First-principles data

bixbyite diindium trioxide (Ia-3), complex formed by an interstitial H atom and a vacancy on the In sublattice (H_i–V_In), charge -1, spin 1/2, on the In site with 6 O at a mean 2.19 Å, about C1 symmetry, nucleus: In with 6 O at 2.13 to 2.25 Å, 2.25 Å from the atom with the most spin by PBEsol on HSE06 geometries (remark: this charge is never the stable one) -> quadrupole coupling eQVzz/h of ¹¹⁵In 132 MHz, net spin on the atom (in its Voronoi cell) -0.005 electrons
indium gallium zinc oxide (P2/m), complex formed by substitutional N on the O site and substitutional N on the O site (N_O–N_O), Ga and Zn ordered in rows, charge +3, spin 1/2, on the O site with 2 Ga and 2 Zn at a mean 1.99 Å and the O site with 1 Ga and 3 In at a mean 2.15 Å, about Cs symmetry, nucleus: In with 6 O at 2.10 to 2.40 Å and 1 N at 2.35 Å, 2.35 Å from the atom with the most spin by DD-PBE0 on HSE06 geometries -> quadrupole coupling eQVzz/h of ¹¹⁵In 160 MHz, net spin on the atom (in its Voronoi cell) 0.023 electrons